DFT results

HSE06 gives RbScS2O8 (P-3) a cell length a of 5.255 Å and a c-axis length of 8.254 Å.

HSE06 gives Sc4TiN4 (I4/m) a density of states within about 0.2 eV of the Fermi energy of 0.328 states/eV per atom.

r²SCAN+rVV10 gives In replacing Cr in C15 NbCr2 (Fd-3m, #227) (1 out of 16) (remark: doubtful: it includes the strain energy of another functional's geometry) a ΔE_sub of 0.74 eV.

r2SCAN predicts that KSbF6(001) surface (Fm-3m, #225) (9.0-Å-thick slab) has an E_vac − E_CBM of 3.99 eV.